Crystal	Space group	measured	Method	Remark	Magnetic moment [μB/atom]
half-Heusler TiPtSn	F-43m	-	r2SCAN+rVV10	-	0.00
FeB	I4_1/amd	FeB (FeB type, Pnma): saturation moment per atom = 0.56 μB (bulk magnetic measurements)	DFT (PBE)	-	0.68
SbOF	Cmcm	-	DFT (PBE)	-	0.00
YCrSbO6	C2	-	r2SCAN+U	-	0.22
Cs2Al2S3Br2	P-43m	-	DFT (PBE)	-	0.00
LuSi	Cmcm	-	DFT (r2SCAN)	-	0.00
Ti2MoZn	Fm-3m	-	DFT (PBEsol)	-	0.00
IrVO4	P-42_1m	-	r2SCAN+rVV10	-	0.00
SrPb4S5	R-3m	-	r2SCAN+rVV10	-	0.00
Hg3TeCl4	R3	-	DFT (PBE)	-	0.00
Cs2CuRhBr6	Fm-3m	-	r2SCAN+rVV10	-	0.00
K3CuF6	Fm-3m	-	DFT (r2SCAN)	-	0.00
monoclinic K2ReBr6	P21/c	-	r2SCAN+rVV10	-	0.00
Li2Pt2Ga3Sn	R3m	-	DFT (r2SCAN)	-	0.00
LaYIr4	R-3m	-	DFT (r2SCAN)	-	0.00
CaAu2Ga	Cmcm	-	DFT (r2SCAN)	-	0.00
Ba3ZnTa2O9	P-3m1	-	r2SCANh	-	0.00
CaAl2O4	C2/c	-	DFT (r2SCAN)	-	0.00
AgYTe2	P-42_1m	-	DFT (r2SCAN)	-	0.00
K4W2O6S2·3H2O	C2/c	-	r2SCAN+rVV10	-	0.00
InO(OH)	P2_13	-	r2SCAN+rVV10	-	0.00
Sr3Ca2Fe3O12	R3	-	r2SCAN+U	the magnetic order is undecided	0.60
LaCoO3	C2/c	LaCoO3 (phase not stated): saturation moment per atom = 0.14 μB (epitaxial film under tensile strain)	r2SCAN+U	-	0.00
HfAuAl	F-43m	-	r2SCAN+rVV10	-	0.00